the gas-phase protolysis Hf(NH2)I3 + NH3 → Hf(NH2)2I2 + HI
functional: CCSD(T)//ωB97X-D3(BJ)
remark: the same calculation in ωB97M-V missed its lab check on activation energies; the saddle lies below the separated products; its basis overbinds saddles with such heavy atoms, so the barrier is probably too low
Δ‡H at 298 K (singlet PES, referenced to separated reactants): 61.6 kJ/mol

RuO₄ + GeH₄ → RuO₂(GeH₃O)(OH) (addition, gas phase)
functional: ωB97M-V//ωB97X-D3(BJ)
remark: not checked against measurements
Δ‡H at 298 K (singlet PES, referenced to separated reactants): 27.9 kJ/mol

vapor-phase conversion of MoI₄ and SiCl₄ into MoClI₃ and SiCl₃I by exchange of ligands
functional: PW6B95-D3(BJ)//ωB97X-D3(BJ)
remark: not checked against measurements
298 K activation enthalpy for the triplet channel measured from the separated-reactant asymptote: 93.3 kJ/mol

gas-phase ligand exchange Rh(Me-amd)(CO)2 + SiH2Cl2 → RhCl(CO)2 + SiH2ClN(C(CH3)(NCH3))(CH3), Me-amd: N,N'-dimethylacetamidinate
functional: ωB97M-V//ωB97X-D3(BJ)
remark: not checked against measurements; the saddle lies below the separated products; a lower saddle may exist
Δ‡H at 298 K (singlet PES, referenced to separated reactants): 16.5 kJ/mol

reaction of RhCl₃ with PH₃ to form Rh(PH₂)Cl₂ and HCl in the gas phase
functional: PW6B95-D3(BJ)//ωB97X-D3(BJ)
remark: the same calculation in ωB97M-V missed its lab check on activation energies; the saddle lies below the separated products; a ground state's spin is unsure
Δ‡H at 298 K (singlet PES, referenced to separated reactants): -84.6 kJ/mol

the gas-phase silylation Co(Me-amd)2 + SiH4 → Co(Me-amd)(SiH3) + HMe-amd, HMe-amd: N,N'-dimethylacetamidine, Me-amd: N,N'-dimethylacetamidinate
functional: PW6B95-D3(BJ)//ωB97X-D3(BJ)
remark: not checked against measurements; the saddle lies below the separated products
enthalpic barrier on the quartet potential energy surface at 298 K with respect to infinitely separated reactants: 83.1 kJ/mol

vapor-phase conversion of TaH₃(CH₃O)₂ and SiH₄ into TaH₄(CH₃O) and SiH₃OCH₃ by exchange of ligands
functional: ωB97M-V//ωB97X-D3(BJ)
remark: not checked against measurements; the saddle lies below the separated products
Δ‡H at 298 K (singlet PES, referenced to separated reactants): 50.4 kJ/mol

the gas-phase protolysis Al(CH3)ClI + HI → AlClI2 + CH4
functional: PBE0-D3(BJ)//ωB97X-D3(BJ)
remark: the same calculation in ωB97M-V missed its lab check on activation energies
Δ‡H at 298 K (singlet PES, referenced to separated reactants): 5.0 kJ/mol

vapor-phase conversion of VCl₄ and Si₂H₆ into VHCl₃ and SiH₃SiH₂Cl by exchange of ligands
functional: PBE0-D3(BJ)//ωB97X-D3(BJ)
remark: not checked against measurements
298 K activation enthalpy for the doublet channel measured from the separated-reactant asymptote: 91.6 kJ/mol

the gas-phase ligand exchange Rh(CH2CHCH2)(CO)2 + In(CH3)3 → Rh(CH3)(CO)2 + In(CH2CHCH2)(CH3)2
functional: PW6B95-D3(BJ)//ωB97X-D3(BJ)
remark: not checked against measurements; the saddle lies below the separated products
Δ‡H at 298 K (singlet PES, referenced to separated reactants): 40.6 kJ/mol

reaction of SiCl(CH₃)₃ with PH₃ to form CH₃SiCl(CH₃)PH₂ and CH₄ in the gas phase
functional: CCSD(T)//ωB97X-D3(BJ)
remark: the same calculation in ωB97M-V missed its lab check on activation energies
Δ‡H at 298 K (singlet PES, referenced to separated reactants): 280.0 kJ/mol

gas-phase protolysis Ru(Me-amd)2(CO)2 + CH3OH → Ru(Me-amd)(CH3O)(CO)2 + HMe-amd, HMe-amd: N,N'-dimethylacetamidine, Me-amd: N,N'-dimethylacetamidinate
functional: r²SCAN-D4//ωB97X-D3(BJ)
remark: the same calculation in ωB97M-V missed its lab check on activation energies; the saddle lies below the separated products
Δ‡H at 298 K (singlet PES, referenced to separated reactants): 17.4 kJ/mol

gas-phase abstraction reaction between Ni(acac)2 and NH₂ producing Ni(CH₃C(O)CHC(CH₂)O)(acac) plus NH₃, acac: acetylacetonate
functional: r²SCAN-D4//ωB97X-D3(BJ)
remark: the same calculation in ωB97M-V missed its lab check on activation energies; a ground state's spin is unsure
enthalpic barrier on the quartet potential energy surface at 298 K with respect to infinitely separated reactants: 0.5 kJ/mol

reaction of Ga(CH₃)₃ with CH₃SH to form Ga(CH₃S)(CH₃)₂ and CH₄ in the gas phase
functional: r²SCAN-D4//ωB97X-D3(BJ)
remark: the same calculation in ωB97M-V missed its lab check on activation energies
Δ‡H at 298 K (singlet PES, referenced to separated reactants): 16.4 kJ/mol

vapor-phase conversion of Si(CH₃)₂(OCH₃)₂ and Al(CH₃)₃ into Si(CH₃)₃(OCH₃) and Al(CH₃O)(CH₃)₂ by exchange of ligands
functional: r²SCAN-D4//ωB97X-D3(BJ)
remark: not checked against measurements
Δ‡H at 298 K (singlet PES, referenced to separated reactants): 30.8 kJ/mol

gas-phase ligand exchange VOCl₃ + (CH₃)₂NNH₂ → VO(CH₃N(CH₃)NH)Cl₂ + HCl
functional: PW6B95-D3(BJ)//ωB97X-D3(BJ)
remark: the same calculation in ωB97M-V missed its lab check on activation energies
Δ‡H at 298 K (singlet PES, referenced to separated reactants): -11.9 kJ/mol

vapor-phase conversion of MoI₄ and SiH₂Cl₂ into MoHI₃ and SiHCl₂I by exchange of ligands
functional: PBE0-D3(BJ)//ωB97X-D3(BJ) (ωB97X-V for some structures)
remark: not checked against measurements
298 K activation enthalpy for the triplet channel measured from the separated-reactant asymptote: 70.0 kJ/mol

vapor-phase conversion of RhHCl₂ and SiH₄ into RhH₂Cl and SiH₃Cl by exchange of ligands
functional: PW6B95-D3(BJ)//ωB97X-D3(BJ)
remark: not checked against measurements
298 K activation enthalpy for the triplet channel measured from the separated-reactant asymptote: 57.0 kJ/mol

insertion channel of the gas-phase GeH₂ + SiH₂Cl₂ reaction leading to GeH₃SiHCl₂
functional: r²SCAN-D4//ωB97X-D3(BJ)
remark: the same calculation in ωB97M-V missed its lab check on activation energies; a lower saddle may exist
Δ‡H at 298 K (singlet PES, referenced to separated reactants): -43.1 kJ/mol

gas-phase ligand exchange Ru(CH₂CHCH₂)₂(cod) + Si₂H₆ → RuH(CH₂CHCH₂)(cod) + CH₂CHCH₂SiH₂SiH₃, cod: 1,5-cyclooctadiene
functional: ωB97M-V//ωB97X-D3(BJ)
remark: not checked against measurements
Δ‡H at 298 K (singlet PES, referenced to separated reactants): 107.6 kJ/mol

gas-phase reaction Mo(N(CH3)2)4 + C6H5OH → Mo(OC6H5)(N(CH3)2)3 + HN(CH3)2, second reactant: a molecular model of a phenolic hydroxyl; surface modeled: an oxidised carbon mask, or a resist
functional: PW6B95-D3(BJ)//ωB97X-D3(BJ)
remark: not checked against measurements
Δ‡H at 298 K (singlet PES, referenced to separated reactants): -11.6 kJ/mol

the gas-phase addition MoO2Br2 + HF → MoO(OH)Br2F
functional: PW6B95-D3(BJ)//ωB97X-D3(BJ)
remark: not checked against measurements
Δ‡H at 298 K (singlet PES, referenced to separated reactants): 55.4 kJ/mol

vapor-phase conversion of NbI₅ and SiH₂Cl₂ into NbHI₄ and SiHCl₂I by exchange of ligands
functional: ωB97M-V//ωB97X-D3(BJ)
remark: not checked against measurements
Δ‡H at 298 K (singlet PES, referenced to separated reactants): 60.2 kJ/mol

vapor-phase conversion of TiH₃F and SiH₄ into TiH₄ and SiH₃F by exchange of ligands
functional: r²SCAN-D4//ωB97X-D3(BJ)
remark: not checked against measurements; the saddle lies below the separated products
Δ‡H at 298 K (singlet PES, referenced to separated reactants): 91.8 kJ/mol